{"formula": "ZnInAl2AsSe4", "sg": "P1", "case": "N on Se's site", "xc": "r2SCAN+rVV10, against HSE06's band edges", "N's acceptor level above the valence-band top [eV]": 0.43, "defect's deepest level, from the nearer band edge [eV]": 0.43}